Computed values

r2SCAN meta-GGA gives a pair made of fluorine in an interstitial position and carbon substituting for oxygen in α-quartz SiO2 (P3_221) (remark: C_O–F_i(+3) can rearrange into a lower defect; C_O–F_i(+3) may not be converged; C_O–F_i can rearrange into a lower defect; the host may rearrange around C_O–F_i(+3)) a metastable transition level above valence band (+3/+2) of 0.89 eV.

r2SCAN meta-GGA gives Mg4ZrAg(101) surface (P4/mmm) (outermost layer Mg, subsurface Mg and ZrAg) a work function of 3.7 eV.

r2SCAN meta-GGA gives the (10-10) surface of BaZn(CO3)F2 (P63/m) (ending in half a plane of Ba over O, from the bulk band edges) an electron affinity of 0.5 eV.

HSE06 hybrid DFT predicts that Tl2Te3(100) surface (C2/c) (outermost layer a half layer of Te, subsurface Tl, from the bulk band edges) has an electron affinity of 3.9 eV.

HSE06 hybrid DFT predicts that the (110) surface of Y3AsO6 (Cmc21) (ending in Y over O, from the bulk band edges) has an electron affinity of 1.5 eV.

HSE06 hybrid DFT gives the arsenic vacancy in InAsS3 (Cmc2_1) a transition level above valence band (-1/-3) of 0.64 eV and a transition level below conduction band (-1/-3) of 0.86 eV.

HSE06 hybrid DFT predicts that a pair made of hydrogen in an interstitial position and indium substituting for hafnium in monoclinic HfO2 has a binding energy (positive if they attract) (Fermi level at mid-gap) of 0.48 eV, a binding energy (positive if they attract) (Fermi level at the conduction band's bottom) of -0.13 eV and a binding energy (positive if they attract) (between neutral defects) of 5.34 eV.

r2SCAN meta-GGA gives B32 LiAl(111) surface (outermost layer Li, subsurface Al) a surface energy of 0.7 J/m2.

r2SCAN+rVV10 predicts that TaTe2 (P6_3/mmc) has an exfoliation energy of 22.0 meV/Å², an exfoliation energy of 87 meV/atom, an exfoliation energy from a better stacking of 22.8 meV/Å², a layer states at Fermi level of 0.35 per eV per atom and a layer work function of 5.09 eV.

r2SCAN+rVV10 predicts that a chemically disordered alloy of Sc2Te1.125S1.875 (Fddd) has a mean nearest neighbour distances (Sc–Te) of 2.87 Å and a mean nearest neighbour distances (Sc–S) of 2.61 Å.

r2SCAN with HSE06 band edges predicts that interstitial oxygen in BaGeSi3O9 (P-6c2) (remark: further charges may be stable) has a zero phonon line (electron capture at charge -1) of 3.21 eV and a relaxation energy (electron capture at charge -1) of 2.25 eV.

HSE06 hybrid DFT gives the oxygen vacancy in ScOCl (Pmmn) a transition level above valence band (+2/+1) of 2.86 eV, a transition level below conduction band (+2/+1) of 3.14 eV, a transition level above valence band (+1/0) of 3.82 eV, a transition level below conduction band (+1/0) of 2.18 eV, a transition level above valence band (0/-1) of 5.64 eV and a transition level below conduction band (0/-1) of 0.36 eV.